Diffusion of interstitial iron in Ti (P63/mmc, no. 194) was studied in PBEsol on r²SCAN geometries (remark: the same calculation in r2SCAN missed its lab check), where its highest saddle-point energy relative to the substitutional solute equals 0.61 eV.